First-principles data

| compound | symmetry | case | method | remark | result |
|---|---|---|---|---|---|
| ZrN | P6<sub>3</sub>/mmc | -1.5% biaxial strain in the (11-20) plane, other dimensions held | WC | doubtful | mean Fermi speed 4.739 10⁵ m/s |
| NaAsF<sub>4</sub> | R-3m | - | DFT (PBE) | without LO-TO splitting | ω<sub>max</sub>(Γ) 437 cm^-1 |
| Co<sub>5</sub>Ag<sub>6</sub>Al | P3m1 | - | DFT (PBE) | - | magnetic moment 0.7 μ_B/atom |
| BaAg<sub>2</sub>SnS<sub>4</sub> | I222 | - | GLLB-SC | - | direction-averaged hole mass m<sub>h</sub> (harmonic mean) 0.509 m_0 |